Simulation summary

According to r2SCAN, a neutral selenium vacancy (VSe) in a sheet of TaSSe (36-atom cell, from the pure elements) (remark: doubtful) has a formation energy of 1.26 eV.